Computed values

Task: estimate the r²SCAN result for orthorhombic BaCaPt₂Sn₄ (Amm2, No. 38).
Answer: shear modulus 24.1 GPa, Young's modulus 63.7 GPa, Poisson ratio 0.32, density 8.48 g/cm³, hydrostatic bulk modulus 55.3 GPa and universal anisotropy index 1.4

Q: What does r²SCAN give for monoclinic CrTi₅N₆ (C2/m, No. 12)?
A: The plasma frequency is 3.95 eV, the rms Fermi velocity is 4.20 ×10⁵ m/s, the resistivity times mean free path is 13.8 ×10⁻¹⁶ Ω m², the lowest plasma frequency is 2.86 eV, the highest plasma frequency is 4.84 eV and the resistivity times mean free path along best axis is 9.48 ×10⁻¹⁶ Ω m².

Task: estimate the r²SCAN result for tetragonal BaCoZn₂Ge (P4/mmm, No. 123).
Answer: volume 20.7 Å³ per atom

Q: What does r²SCAN give for Li2Mo3S4 (P1)?
A: The volume is 16.5 Å³ per atom.

Q: What does r2SCAN+rVV10 give for rhombohedral Y₈SnSb₃Te₄ (R-3m, No. 166)?
A: The bulk modulus is 64 GPa.

Task: estimate the r²SCAN result for tetragonal Pd₉Ga₂Bi (P4/mmm, No. 123).
Answer: elastic constant (C11) 194 GPa, elastic constant (C12) 147 GPa, elastic constant (C13) 148 GPa, elastic constant (C33) 198 GPa, elastic constant (C44) 64.6 GPa and elastic constant (C66) 61.0 GPa

Task: estimate the r²SCAN result for monoclinic CuPtWO₆ (Pc, No. 7).
Answer: bulk over shear modulus 2.93, longitudinal sound speed 5.76 km/s, transverse sound speed 2.79 km/s, mean sound speed 3.13 km/s, Debye temperature 421 K and minimum lattice thermal conductivity 1.3 W/(m K)

Task: estimate the r²SCAN result for Cu8Al2Ge (C2/m).
Answer: mean Bader charge (Cu) -0.37 e, mean Bader charge (Al) 1.53 e and mean Bader charge (Ge) -0.12 e

Q: What does r2SCAN+rVV10 give for monoclinic Na₃SiTe₃ (P2₁/c, No. 14)?
A: The electron density of states mass is 1.1 m_e, the effective density of conduction states at 300 K is 3e+19 per cm³, the distance to the next conduction band is 0.01 eV, the hole mass is 2.2 m_e, the hole density of states mass is 4.5 m_e and the effective density of valence states at 300 K is 2.4e+20 per cm³.

Q: What does r²SCAN give for orthorhombic Ca₃TeO₄Br₂ (Amm2, No. 38)?
A: The shear modulus is 15.0 GPa, the Young's modulus is 40.3 GPa, the Poisson ratio is 0.34, the density is 4.10 g/cm³, the hydrostatic bulk modulus is 37.3 GPa and the universal anisotropy index is 21.

Task: estimate the r²SCAN result for orthorhombic CaZn₅Ga₂ (Immm, No. 71).
Answer: states at the Fermi level 0.22 per eV per atom

Q: What does r²SCAN give for tetragonal Hf₂RhCu (P4/mmm, No. 123)?
A: The mean Bader basin volume (Hf) is 14.2 Å³, the mean Bader basin volume (Rh) is 22.4 Å³ and the mean Bader basin volume (Cu) is 17.2 Å³.

Q: What does r2SCAN+U give for monoclinic K₃AgNi₂F₉ (C2/m, No. 12)?
A: The formation energy is -2.45 eV per atom.

Q: What does r²SCAN give for tetragonal CaRh₂GeSi (I4mm, No. 107)?
A: The permittivity at 633 nm (ε1) is 0.32 and the permittivity at 633 nm (ε2) is 17.

Task: estimate the r²SCAN result for orthorhombic Ca₃MnN₄ (Pmn2₁, No. 31).
Answer: volume 15.4 Å³ per atom

Task: estimate the r2SCAN+rVV10 result for monoclinic BaPtBr₅ (C2/c, No. 15).
Answer: electrons per atom (filled shells, Ba 5p) 6.0, band centre from the Fermi level (filled shells, Ba 5p) -13.01 eV, electrons per atom (filled shells, Pt 5d) 8.5, band centre from the Fermi level (filled shells, Pt 5d) -3.41 eV, electrons per atom (filled shells, Br 4p) 5.4 and band centre from the Fermi level (filled shells, Br 4p) -2.93 eV

Task: estimate the r²SCAN result for Ta2Cr3Mn (R-3m).
Answer: largest spin moment within a sphere 2.32 μB

Q: What does r²SCAN give for Mg3Zn3As4 (Cm)?
A: The elastic constant (C46) is 8.3 GPa.

Task: estimate the r2SCAN+rVV10 result for rhombohedral Tl₄CrPu₃S₈ (R-3m, No. 166).
Answer: magnetic moment 1.12 μB per atom

Q: What does r²SCAN give for tetragonal La₅Cu₃ (P4/mmm, No. 123)?
A: The elastic constant (C11) is 74.1 GPa, the elastic constant (C12) is 29.7 GPa, the elastic constant (C13) is 26.8 GPa, the elastic constant (C33) is 59.6 GPa, the elastic constant (C44) is 22.4 GPa and the elastic constant (C66) is 17.6 GPa.

Task: estimate the r2SCAN shifted to the HSE06 gap result for monoclinic K₂Na₂Sm₄Ta₂O₁₃ (C2/c, No. 15) (remark: 4f levels left out).
Answer: onset of direct absorption at 1 per μm 5.96 eV, calculated onset above band gap 0.39 eV, onset of direct absorption at 10 per μm 6.25 eV, direct absorption at 589 nm 0.00 per μm and efficiency of an ideal solar cell 0.5 μm thick by direct absorption 0.0 %

Q: What does r²SCAN give for TaCuZn2 (P4mm)?
A: The field gradient Vzz (Ta) is 16.6 ×10²¹ V/m², the field gradient's asymmetry (Ta) is 0.00, the quadrupole coupling size (Ta) is 1270 MHz, the highest NQR line (Ta) is 272 MHz, the field gradient Vzz (Cu) is -0.73 ×10²¹ V/m² and the field gradient's asymmetry (Cu) is 0.00.

Task: estimate the r²SCAN result for tetragonal LaRh₃As (I4mm, No. 107).
Answer: interband ε2 (0.5 eV) 54, interband ε2 (0.75 eV) 51, interband ε2 (1 eV) 34, interband ε2 (1.25 eV) 44, interband ε2 (1.5 eV) 32 and interband ε2 (2 eV) 21

Task: estimate the r²SCAN result for tetragonal Cu₅GaAl₂ (I4/mmm, No. 139).
Answer: interband ε2 (0.5 eV) 52, interband ε2 (0.75 eV) 40, interband ε2 (1 eV) 20, interband ε2 (1.25 eV) 14, interband ε2 (1.5 eV) 15 and interband ε2 (2 eV) 21